Simulation summary

When a (110)-oriented tetragonal HfPd₄Zn₅ surface (P4/mmm, #123) (slab thickness = 4.4 Å) is calculated with HSE, the calculated electronic band gap is 0.00 eV.